Crystal, Space group, Functional, Remark, E_form [eV per atom]
monoclinic P₂SbSeY₄, P2/m, AM05, doubtful: it includes the strain energy of another functional's geometry, -1.59